First-principles data

r2SCAN+rVV10 shifted to the HSE06 gap gives RbNbCl6 (R-3) a photon energy at which the direct absorption coefficient reaches 1 μm⁻¹ of 3.40 eV, a calculated absorption edge offset above Eg of 0.08 eV, a photon energy at which the direct absorption coefficient reaches 10 μm⁻¹ of 3.49 eV, a direct optical absorption coefficient α at λ = 589 nm of 0.00 per μm and an ideal PCE at 0.5 μm absorber thickness (direct transitions only) of 1.7 %.
r2SCAN shifted to the HSE06 gap+SOC gives Cs2RbPbBr5 (Immm) a photon energy at which the direct absorption coefficient reaches 1 μm⁻¹ of 2.83 eV, a calculated absorption edge offset above Eg of 0.10 eV, a photon energy at which the direct absorption coefficient reaches 10 μm⁻¹ of 2.83 eV, a direct optical absorption coefficient α at λ = 589 nm of 0.00 per μm and an ideal PCE at 0.5 μm absorber thickness (direct transitions only) of 6.1 %.